{"compound": "Cd₄Mg₃S₆Se", "space_group": "Cm", "system": "arsenic-on-sulfur substitution (site 2 of 6), 1 in 12", "method": "r²SCAN", "substitutional energy [eV]": 3.23}
{"compound": "AgCN₄H₄", "space_group": "P-1", "system": "cadmium-on-silver substitution, 1 in 4", "method": "GGA-PBEsol", "remark": "doubtful: it includes the strain energy of another functional's geometry", "substitutional energy [eV]": 0.36}
{"compound": "TiSi2", "space_group": "P3212", "method": "r²SCAN", "unit cell dimension a [Å]": 4.708, "c lattice constant [Å]": 6.556}
{"compound": "PtSc₆Te₂", "space_group": "P-62m", "system": "(10-10) slab, 20.1 Å film", "method": "r²SCAN", "surface energy [J/m^2]": 0.84}